DFT results

Formula & Space group & Method & Remark & Energy of formation [eV/atom] \\
\hline
rhombohedral InSeY2 & R-3m, no. 166 & PET-MAD-S 1.6 (machine-learned potential) & - & -1.30 \\
half-Heusler CoGeV & - & optB86b-vdW & - & -0.41 \\
trigonal K4S3Se & P3m1, no. 156 & RPA@r2SCAN & - & -1.18 \\
rhombohedral AsLiZn & R-3m, no. 166 & rVV10 & - & -0.36 \\
SrCaAu2 & Amm2 & r2SCAN meta-GGA & - & -0.83 \\
Ta3MoGa2C2 & P3m1 & HSE06 hybrid DFT & - & -0.52 \\
tetragonal MgO3Zn2 & P-4m2, no. 115 & DFT-LDA & doubtful: it includes the strain energy of another functional's geometry & -2.13 \\
hexagonal AgAuNa2Se2 & P-6m2, no. 187 & PET-OMat-S (machine-learned potential) & - & -0.57 \\
TaMo2 & Cmmm & DFT (PBEsol) & - & -0.15 \\
trigonal Be2HgSSe2 & P3m1, no. 156 & DFT-LDA & - & -0.59 \\
trigonal GaIO6Ra & P312, no. 149 & DFT (PBEsol) & - & -1.54 \\
cubic CoMgMnNi & F-43m, no. 216 & r2SCAN+rVV10 & - & -0.05 \\